Simulation summary

We ran r2SCAN on the (010) surface of Sc2CuGe2 (C2/m) (4.0 Å film) and found that its γ_surf is 1.6 J/m2. We ran PBEsol on the (10-10) surface of Mg4IrRh3 (R-3m) (6.3 Å film) and found that its γ_surf is 2.0 J/m2. We ran r2SCAN-L on the cubic BaF6Si (110) surface (Fm-3m) (6.0 Å slab) (remark: doubtful: it includes the strain energy of another functional's geometry) and found that its γ_surf is 0.5 J/m2. When a (0001)-oriented surface of rhombohedral Pd3Te2 (palladium telluride) (R32) (5.3 Å slab) is calculated with HSE06 (remark: doubtful: it includes the strain energy of another functional's geometry), the γ_surf is 0.9 J/m2. When the (010) surface of TlHgCl3 (Pnma) (8.6 Å film) is calculated with SevenNet-l3i5 (machine-learned potential), the γ_surf is 0.1 J/m2. We ran PBEsol on a (110)-oriented surface of tetragonal NbRu3Ge2 (niobium ruthenium germanide) (P4/mmm) (6.3 Å slab) and found that its γ_surf is 1.8 J/m2. When a (11-20)-oriented surface of rhombohedral Ta3WC3 (tantalum tungsten carbide) (R3m) (7.7 Å slab) is calculated with vdW-DF-C09 (remark: doubtful: it includes the strain energy of another functional's geometry), the γ_surf is 3.9 J/m2. When the (010) surface of MgCd3S2Te2 (Cm) (8.7 Å film) is calculated with r2SCAN, the γ_surf is 0.4 J/m2. When a (0001)-oriented surface of rhombohedral Ni2Sn3 intermetallic (R-3c) (10.9 Å slab) is calculated with r2SCAN, the γ_surf is 1.5 J/m2. When the tetragonal Mg2STe (110) surface (I-42d) (6.4 Å slab) is calculated with r2SCAN, the γ_surf is 0.5 J/m2. We ran HSE06 on a (001)-oriented surface of orthorhombic CsLiCu2Br4 (cesium lithium copper bromide) (I222) (13.5 Å slab) and found that its γ_surf is 0.1 J/m2. We ran LDA on a (0001)-oriented surface of rhombohedral BiAs3 (bismuth arsenide) (R-3m) (11.0 Å slab) (remark: doubtful: it includes the strain energy of another functional's geometry) and found that its γ_surf is 0.3 J/m2. We ran r2SCAN on a (001)-oriented surface of orthorhombic VNiGe (vanadium nickel germanide) (Pnma) (10.5 Å slab) and found that its γ_surf is 2.2 J/m2. We ran PET-OMAD-S (machine-learned potential) on a (010)-oriented surface of orthorhombic Sc5ZrRh6 intermetallic (Cmmm) (13.5 Å slab) and found that its γ_surf is 1.6 J/m2. We ran PET-MAD-S 1.6 (machine-learned potential) on a (11-20)-oriented surface of rhombohedral Ba2SrAg intermetallic (R3m) (6.8 Å slab) and found that its γ_surf is 0.4 J/m2. We ran r2SCAN on a (110)-oriented surface of tetragonal Sc2IrPt intermetallic (P4/mmm) (6.8 Å slab) and found that its γ_surf is 1.6 J/m2. We ran PBEsol on a (10-10)-oriented surface of hexagonal LaPdIn intermetallic (P-62m) (13.1 Å slab) and found that its γ_surf is 1.2 J/m2. When the (10-10) surface of Sc3Rh2PdGa3 (P-62m) (18.6 Å film) is calculated with HSE06 (remark: doubtful: it includes the strain energy of another functional's geometry), the γ_surf is 1.8 J/m2. We ran LDA on a (0001)-oriented surface of rhombohedral Pd2Se3 (palladium selenide) (R-3c) (8.2 Å slab) (remark: doubtful: it includes the strain energy of another functional's geometry) and found that its γ_surf is 0.4 J/m2. We ran r2SCAN on the (0001) surface of In2Se (P-3m1) (11.1 Å film) and found that its γ_surf is 0.3 J/m2. We ran r2SCAN on a (100)-oriented surface of monoclinic IrCo2 intermetallic (C2/m) (8.9 Å slab) and found that its γ_surf is 2.8 J/m2. We ran MACE-MPA-0 (machine-learned potential) on the rhombohedral Pb2STe (11-20) surface (R3m) (12.8 Å slab) and found that its γ_surf is 0.2 J/m2. We ran HSE12s on a (10-10)-oriented surface of hexagonal NbPdSi (niobium palladium silicide) (P-62m) (3.7 Å slab) (remark: doubtful: it includes the strain energy of another functional's geometry) and found that its γ_surf is 2.1 J/m2. We ran HSE06 on the (100) surface of VZnGa2 (I-4m2) (5.4 Å film) (remark: doubtful: it includes the strain energy of another functional's geometry) and found that its γ_surf is 1.3 J/m2. When a (001)-oriented surface of tetragonal MgIn8 intermetallic (I4/mmm) (9.8 Å slab) is calculated with r2SCAN+SOC (remark: doubtful), the γ_surf is 0.3 J/m2. We ran vdW-DF2 on the monoclinic Gd2O7Si2 (010) surface (P21/c) (16.5 Å slab) (remark: doubtful: it includes the strain energy of another functional's geometry) and found that its γ_surf is 1.0 J/m2. We ran EAM (force field) on the (100) surface of Au4Ag5 (I4/mmm) (8.6 Å film) and found that its γ_surf is 1.0 J/m2. We ran SevenNet-l3i5 (machine-learned potential) on the α-O4Sr2V (001) surface (I4/mmm) (12.6 Å slab) and found that its γ_surf is 0.5 J/m2. When a (001)-oriented surface of tetragonal Pd2Te (palladium telluride) (I4/mmm) (4.1 Å slab) is calculated with PET-MAD-S 1.6 (machine-learned potential), the γ_surf is 1.3 J/m2. We ran PET-MAD-S 1.6 (machine-learned potential) on the half-Heusler AsHfRh (110) surface (F-43m) (12.7 Å slab) and found that its γ_surf is 1.9 J/m2. We ran PET-OMAD-S (machine-learned potential) on the (110) surface of Sc5Ir4Ga (P4/mmm) (6.8 Å film) and found that its γ_surf is 1.8 J/m2. We ran r2SCAN on a (100)-oriented surface of tetragonal Ta3TiC4 (tantalum titanium carbide) (I4/mmm) (8.8 Å slab) and found that its γ_surf is 1.6 J/m2.